Crystal & Space group & Method & Remark & Energy relative to the Cmm2 order with 58% unlike pairs [meV/atom] \\
\hline
ordered SnZnTe0.75Se1.25 & Cm, #8 & vdW-DF & doubtful: it includes the strain energy of another functional's geometry & -8.985 \\